DFT results

Task: estimate the WC result for TaO2H (P4_2/mmc) (pressure: 4.5 GPa).
Answer: theoretical minimum vertical band gap 1.445 eV

Q: What does mBJ give for GeHfO4 (Cmmm) (ε_[001] = -2.4%, uniaxial)?
A: The theoretical minimum vertical band gap is 3.318 eV.

Q: What does HSE06@PBE give for rubidium fluorosilicate (Rb2SiF6) (Fm-3m) (ε_[111] = +0.5%, uniaxial)?
A: The theoretical minimum vertical band gap is 9.562 eV.

Task: estimate the PBEsol result for ordered Sc0.8Ga0.2N (R3m).
Answer: theoretical minimum vertical band gap 2.506 eV

Q: What does HSE03 give for a 2D slab of ordered W0.5Mo0.5Te2 (+2.4% equibiaxial in-plane strain)?
A: The theoretical minimum vertical band gap is 1.274 eV.

Q: What does revPBE give for Hf3Si3N8 (R3)?
A: The theoretical minimum vertical band gap is 2.832 eV.

Task: estimate the revPBE result for Pb6S5Se (P-3m1).
Answer: theoretical minimum vertical band gap 0.548 eV

Task: estimate the r2SCAN+rVV10 result for AlB3N2P2 (Imm2).
Answer: theoretical minimum vertical band gap 1.989 eV